First-principles data

- monoclinic Pd2Ni2GeSi3 (Pm, no. 6): PBEsol crystallographic density Dx 7.441 g/cc, nearest-neighbor distance averaged over all atoms 2.335 Å, unit cell dimension a 5.437 Å, b lattice parameter 3.411 Å, c 5.860 Å, conventional-cell β 90.39 deg